Calculated properties

monoclinic H$_{4}$SnP$_{2}$F$_{2}$ in C2/m, -2% biaxial strain parallel to (001) by rVV10 => theoretical minimum vertical band gap 1.093 eV
rhombohedral ordered Cd$_{0.4}$Hg$_{0.6}$Te in R3m by HISS => theoretical minimum vertical band gap 0.742 eV, harmonic average of the effective mass of holes over crystal directions 0.124 m_e
rhombohedral Ba$_{3}$SiS$_{4}$O in R3m by PBEsol+U => theoretical minimum vertical band gap 2.786 eV
trigonal NiSrTeO$_{6}$ in P312, ε$_{biax}$ = +3.6% in the (0001) plane, all other strains zero by r2SCAN meta-GGA => theoretical minimum vertical band gap 1.505 eV